Computed values

According to DFT-PBE, the (100) surface plane of Cu2AlN2I [I-4m2] (film thickness 3.8 Å) has a surface energy of 0.3 J m⁻².
At the MACE-MPA-0+D3(BJ) (machine-learned potential) level, the (11-20) surface of CaCdGeP2 [P63mc] (4.0 Å film) shows a surface energy of 0.8 J m⁻².
At the DFT-PBEsol level, the (11-20) surface of YAl3N4 [P3m1] (8.2 Å film) (remark: doubtful: it includes the strain energy of another functional's geometry) shows a surface energy of 1.2 J m⁻².
According to DFT-PBEsol, the (001) surface plane of rocksalt InN [Fm-3m] (film thickness 4.7 Å) has a surface energy of 0.9 J m⁻².
At the DFT-PBE level, the (10-10) surface plane of NiAs-type TiS (film thickness 11.1 Å) (remark: doubtful: it includes the strain energy of another functional's geometry) shows a surface energy of 1.1 J m⁻².
At the DFT (LDA) level, the (001) surface plane of alpha-cristobalite-like CO2 (film thickness 12.7 Å) (remark: doubtful: it includes the strain energy of another functional's geometry) shows a surface energy of -0.1 J m⁻².
At the PW91 level, the (110) surface plane of TiZrC2 [P4/mmm] (film thickness 20.5 Å) (remark: doubtful: it includes the strain energy of another functional's geometry) shows a surface energy of 1.5 J m⁻².
At the PET-OMat-S (machine-learned potential) level, the (110) surface plane of WMoN [P2/m] (film thickness 7.4 Å) shows a surface energy of 2.2 J m⁻².